Computed values

| compound | space group | system | method | result | lab value |
|---|---|---|---|---|---|
| WMoPt$_2$Al$_4$ | Pmmm | - | PET-OMAD-S (machine-learned potential) | lowest zone-centre optic mode frequency (negative when imaginary) 86.99 cm⁻¹ | - |
| Ca$_2$La$_4$CoNi$_3$ | Cm | - | r2SCAN+SOC | density of states within about 0.2 eV of the Fermi energy 0.800 states/eV per atom | - |
| YAgSe2 | P2/m | - | rMS-RPBEl | ΔE$_f$ -1.21 eV per atom | - |
| Hf$_2$Ru | P4/mmm | - | DFT (r2SCAN) | ρ × λ parallel to the c axis 21.82 10⁻¹⁶ Ω m² | - |
| Cd$_2$Ge$_2$P$_3$Sb | C2 | - | HISS+SOC | calculated VBM–CBM gap 1.43 eV | - |
| SrInGe | C2/m | - | optB86b-vdW | density of states within about 0.2 eV of the Fermi energy 0.232 states/eV per atom | - |
| LaCoZn | P$\bar{6}$m2 | same cell size and shape as LaIrZn | r2SCAN+SOC | max. atomic spin moment m$_s$ 1.569 μB; largest magnitude of the atomic orbital moment μ$_L$ 0.150 μB | - |
| stannite copper cadmium tin sulphide | I$\bar{4}$2m | - | hybrid DFT (HSE06) | calculated VBM–CBM gap 1.07 eV | band gap = 1.39 eV (tetragonal) |
| K$_2$AcScSe$_4$ | P2/m | - | MACE-MPA-0 (machine-learned potential) | volume 31.1 Å^3/atom | - |
| TiVC2 | P63/mmc | - | MACE-MPA-0 (machine-learned potential) | ΔE$_f$ -0.72 eV per atom | - |
| Zr$_5$MoSi$_4$ | P4/m | - | DFT-PBEsol | intrinsic resistivity at 300 K 18.5 micro-ohm cm | - |
| SrPtAs | P$\bar{6}$m2 | - | SCAN | volume 23.3 Å^3/atom | - |